First-principles data

Crystal & Symmetry & Functional & Result \\
\hline
trigonal In$_{2}$Ni & #164 & DFT-PBE & DOS near E$_{F}$ (about ±0.2 eV) 0.637 states/eV per atom; average band velocity magnitude at E$_{F}$ 5.899 10⁵ m/s \\
SrO2 & I4/mmm & DFT-r2SCAN & CBM effective mass 0.59 m_0 \\